First-principles data

At the r2SCAN with HSE06 band edges level, Se on the As site in IrSbAs (#14) (remark: further charges may be stable) shows a 0–0 transition energy for hole capture starting from charge state -1 of 0.87 eV, a Franck–Condon shift for hole capture at charge -1 of 0.26 eV, an average phonon energy for hole capture in charge state -1 of 17 meV, a S (Huang–Rhys, lower bound) for h⁺ capture at q = -1 of 15.5, a classical hole capture barrier (q = -1) of 0.35 eV and a vertical emission energy for radiative hole capture by the -1 state of 0.61 eV.
According to HSE06, a pair made of a vacant O site and N on the O site in monoclinic ZrO2 (#14) (remark: shallow levels aren't counted) has a lowest stable q of -1 e.
At the r2SCAN level, a dilute V impurity in Ga2Ti7O6 (#12) (remark: it replaces Ti; with a chemical potential of -1.1 eV for the replaced atom) shows a solution energy relative to the elemental solute of -0.14 eV.
At the r2SCAN with HSE06 band edges level, a Ga antisite on the Al site in SrGaAlS4 (#125) (at the chemical potential limit most favorable to the defect) shows a defect formation enthalpy with the Fermi energy at midgap of 0.03 eV.
According to r2SCAN, a neutral vacant B site in CrB4 (#71) (B-rich growth conditions) has an unrelaxed E_form of 3.18 eV and a total moment difference (final − initial) of 0.0 μ_B.
At the DD-RSH-CAM level, N on the S site in RbCu2VS4 (#40) (4b site (0.25, 0.3, 0.51)) shows a transition level ε(0/+) measured from the VBM of 0.72 eV, a donor ionization energy (0/+) of 2.35 eV, an acceptor ionization energy (−/0) of 1.35 eV and a transition level ε(−/0) measured down from the CBM of 1.71 eV.
According to r2SCAN, the VPt8 (100) surface (#139) (Pt-terminated, with 2 Pt beneath) has a surface energy of 2.20 J/m^2.
At the r2SCAN level, the apatite-type Ba2La3Si3O12F (10-11) surface (terminated by half a plane of O, with half a plane of La, O, half a plane of O and Si beneath) shows a filled surface-state position with respect to the VB maximum of 0.47 eV, an unoccupied surface-state depth (Ec − Ess) of 1.16 eV and a mean in-plane tensile surface stress of 0.0 N/m.
According to r2SCAN, the IrF4 (110) surface (#43) (terminated by half a plane of F, with half a plane of F and F beneath) has a filled surface-state position with respect to the VB maximum of 0.14 eV and a mean in-plane tensile surface stress of 0.2 N/m.
At the HSE06 level, Ti on Nb's site in Ba4Nb2O9 (P63/m) shows a transition level ε(−/+) measured from the VBM of 1.50 eV and a transition level ε(−/+) measured down from the CBM of 3.65 eV.
At the r2SCAN level, the B_W–W_B double antisite in hR24-WB3 (#166) (charge: 0) (remark: ends as another defect, in which an exchanged atom lies far from the site that it was given) shows a total energy change on exchanging the positions of two nearby atoms of 5.59 eV.
According to HSE06, a pair made of Re on the W site and O on the Se site in 2H-WSe2 has a transition level ε(0/+) measured from the VBM of 0.93 eV, a donor ionization energy (0/+) of 0.52 eV, an acceptor ionization energy (−/0) of 1.43 eV and a transition level ε(−/0) measured down from the CBM of 0.01 eV.
According to r2SCAN, the (001) surface of Ta4FeP (P4/mcc) (ending in half a plane of FeP over 4 Ta) has a surface energy of 2.48 J/m^2.
At the r2SCAN+rVV10 with HSE06 band edges level, Cl on the O site in Sn2(SO4)3 (#2) (2i site at (0.32, 0.39, 0.86), under the growth conditions most favorable for the defect) shows a formation energy E_f of the defect with charge +1 for a Fermi level at the top of the valence band of -0.19 eV, a formation energy E_f of the defect with charge 0 for a Fermi level at the top of the valence band of 2.42 eV and a formation energy E_f of the defect with charge -1 for a Fermi level at the top of the valence band of 4.54 eV.
According to r2SCAN, the ZrNiGe (101) surface (#62) (Ge-terminated, with Zr beneath) has a mean in-plane tensile surface stress of -1.1 N/m.
According to r2SCAN, a neutral vacant Si site in Ti8GeSi7 (#2) (2i site at (0.24, 0.78, 0.87), Si-rich conditions) has a defect formation energy of 2.60 eV.
According to r2SCAN+rVV10 with HSE06 band edges, In on the Cd site in Mg2Cd3TeS4 (#119) (4e site at (0, 0, 0.19), most favorable growth conditions for the defect) (remark: further charges may be stable) has a defect formation enthalpy with the Fermi energy at midgap of 0.08 eV.
According to r2SCAN+rVV10 with HSE06 band edges, Sb on the Ge site in Cu2CdGeTeSe3 (#8) has a 0–0 transition energy for hole capture starting from charge state 0 of 0.58 eV, a Franck–Condon shift for hole capture at charge 0 of 0.17 eV, an average phonon energy for hole capture in charge state 0 of 17 meV, a S (Huang–Rhys, lower bound) for h⁺ capture at q = 0 of 10.0, a classical hole capture barrier (q = 0) of 0.23 eV and a vertical emission energy for radiative hole capture by the 0 state of 0.40 eV.
At the r2SCAN with HSE06 band edges level, interstitial H in RbOH·H2O (Cmc21) shows a transition level ε(−/+) measured from the VBM of 4.09 eV and a transition level ε(−/+) measured down from the CBM of 2.05 eV.
At the HSE06 level, Fe on Ga's site next to interstitial H in wurtzite GaN (P63mc) shows a binding energy for EF at the VBM (positive if bound) of 0.22 eV, a binding energy for EF at midgap (positive if bound) of 0.43 eV, a binding energy for EF at the CBM (positive if bound) of 0.85 eV and a binding energy for neutral defects (positive if bound) of 2.02 eV.
At the r2SCAN with HSE06 band edges level, a vacant As site in chalcopyrite CdSiAs2 (at the chemical potential limit most favorable to the defect) shows a formation energy E_f of the defect with charge +3 for a Fermi level at the top of the valence band of 2.04 eV, a formation energy E_f of the defect with charge +2 for a Fermi level at the top of the valence band of 2.00 eV, a formation energy E_f of the defect with charge +1 for a Fermi level at the top of the valence band of 1.94 eV, a formation energy E_f of the defect with charge 0 for a Fermi level at the top of the valence band of 2.18 eV, a formation energy E_f of the defect with charge -1 for a Fermi level at the top of the valence band of 2.66 eV and a formation energy E_f of the defect with charge -2 for a Fermi level at the top of the valence band of 4.19 eV.
According to HSE06, a (110)-oriented surface of Y2MnO4(AsO4) (#119) (terminated by 2 O, with YAs beneath, from the bulk band edges) has an E_vac − E_CBM of 5.14 eV.
At the r2SCAN+rVV10 level, Zn2InF8 (#2) shows an atomic volume of 12.6 Å³ per atom.
At the r2SCAN level, the NiCu3 (001) surface (#47) (Cu-terminated, with Ni beneath and, on the other side, Cu-terminated, with Cu and Ni beneath) shows a surface energy γ̄ (mean of top and bottom surfaces) of 1.93 J/m^2 and a mean direction-averaged surface stress (tensile positive) of 1.5 N/m.